{"compound": "MoC2", "space_group": "I4/mmm", "method": "PBEsol", "total DOS at the Fermi energy [states/eV per atom]": 0.535, "average Fermi velocity [10⁵ m/s]": 5.738}
{"compound": "C54 titanium digermanide", "method": "PBE", "remark": "doubtful", "total DOS at the Fermi energy [states/eV per atom]": 0.369}
{"compound": "PtNi5", "space_group": "C2/m", "method": "PBEsol", "total DOS at the Fermi energy [states/eV per atom]": 1.714, "spin polarization near the Fermi level [%]": -80.15, "largest atomic spin magnetic moment [μ_B]": 0.689}
{"compound": "ScBP2", "space_group": "P3m1", "method": "PBEsol", "total DOS at the Fermi energy [states/eV per atom]": 0.612, "average Fermi velocity [10⁵ m/s]": 2.585}